Calculated properties

CrSBr (Pmmn), +0.8% uniaxial strain along [001] by rev-vdW-DF2 → volume 22.2 A^3/atom
ScInAl2N4 (P2/m), (001) biaxial strain, ε = +2% by GW (G₀W₀@PBE) → calculated lowest direct bandgap 2.518 eV
Lu2YAl3O9 (Cmmm) by HSE06@PBE → calculated band-gap energy 4.80 eV
yttrium oxyselenide (P-3m1), uniaxially strained by -2% along [0001] by DFT (PBEsol) → effective mass of electrons 0.63 m0
As2SeTe2 (R3m) by WC (remark: doubtful: the k-points may have missed a band edge, or a crossing of bands) → calculated band-gap energy 0.18 eV [measured: As2SeTe2 (amorphous): optical gap 0.83 eV (298 K, glass; edge at 15% transmission, 0.178 cm thick (absorption about 8 cm-1), optical transmission)]
InLiO (C2/m) by DFT (PBE) → volume 16.9 A^3/atom
Ba2SmV2O7 (I4/mmm) by PBE+U → cell length a 4.012 angstrom, c-axis length 20.72 angstrom
In2Ga2Sb3P (R3m), (0001) biaxial strain, ε = -1% by PBE+D3 → volume 30.0 A^3/atom
SnGeSSe, two-dimensional structure, +2% in-plane biaxial strain by PET-OMAD-S (machine-learned potential) → E(ε) − E(0) 5.384 meV per atom, avg. in-plane σ2D (tension > 0) 0.932 N/m
PtPdGeSi (P21/m), (001) biaxial strain, ε = -0.5% by DFT (PBE) → DOS near EF (about ±0.2 eV) 0.292 states/eV per atom, E(ε) − E(0) 0.529 meV per atom, avg. in-plane stress (+ = tension) -0.955 GPa
MgSiAs2 (R-3m), +3% biaxial strain in the (0001) plane, other dimensions held by MACE-MPA-0 (machine-learned potential) → E(ε) − E(0) 16.74 meV per atom, avg. in-plane stress (+ = tension) 4.331 GPa
Heusler Co2MnGa (Fm-3m) by DFT (PBE) → total magnetic moment per atom 1.03 Bohr magnetons per atom [measured: saturation moment per atom 1.01 μB (cubic Heusler)]
CeIr5 (P6/mmm), at 15 gigapascals by DFT (PBEsol) → calculated band-gap energy 0.00 eV [measured: CeIr5 (P6/mmm) at ambient pressure: band gap 0 eV (a metal, no gap)]
TiSeTe, two-dimensional structure by r2SCAN meta-GGA (remark: doubtful) → CBM depth below vacuum 5.11 eV
CrTiHfN3 (Imm2), (001) biaxial strain, ε = -1% by DFT (PBEsol) → DOS near EF (about ±0.2 eV) 0.345 states/eV per atom, DOS spin polarization near EF -17.83 %, highest spin magnetic moment among all atomic sites 1.883 μ_B, E(ε) − E(0) 3.356 meV per atom, avg. in-plane stress (+ = tension) -5.381 GPa
tungsten(IV) sulfide, two-dimensional structure, +4% in-plane biaxial strain by GFN1-xTB (tight binding) → E(ε) − E(0) 38.49 meV per atom, avg. in-plane σ2D (tension > 0) 4.812 N/m
SnGe5 (Imm2), +0.8% biaxial strain in the (100) plane by DFT (PBEsol) → cell length a 4.099 angstrom, cell parameter along the b axis 12.45 angstrom, c-axis length 5.881 angstrom, mass density 5.331 g/cc, mean nearest-neighbour (NN) spacing 2.501 angstrom, shortest Ge–X distance (X in the first shell) 2.477 angstrom
anti-NiAs-type niobium(III) nitride by DFT (PBEsol) → mass density 8.516 g/cc, mean nearest-neighbour (NN) spacing 2.193 angstrom, cell length a 2.958 angstrom, c-axis length 5.504 angstrom, mean distance d_avg of the 6 nearest atoms from the Nb site 2.193 angstrom [measured: a = 2.968, c = 5.535 Å (δ', anti-NiAs type, nominal formula, NbNx); NbN (B1 (NaCl), Fm-3m): density 8.43 g/cm³]
YAlN2 (R-3m), in the YScN2 lattice by DFT (PBEsol) → effective mass of electrons 0.35 m0
NaCl-type indium monoantimonide, uniaxially strained by -0.5% along [111] by DFT (PBE) (remark: doubtful: the k-mesh, or the interpolation on it, may be too coarse) → DOS near EF (about ±0.2 eV) 0.619 states/eV per atom, average electron speed at the Fermi level 9.999 10⁵ m/s
Cr3GeN (R-3m), on the lattice of Cr3SnN by DFT (PBE) → DOS near EF (about ±0.4 eV) 0.979 states/eV per atom, highest spin magnetic moment among all atomic sites 1.666 μ_B
Ag3Au3Pb2 (R3m) by PET-OMat-S (machine-learned potential) → min. optical phonon freq. at Γ (imag. as negative) 17.00 cm⁻¹
cobalt ferrite (F-43m) by DFT (PBE) → enthalpy of formation -1.07 eV atom⁻¹ [measured: CoFe2O4 (cubic, Fd-3m): formation enthalpy -1088.7 kJ/mol (298 K)]
LuIn2AlO6 (R3) by revPBE → calculated band-gap energy 2.60 eV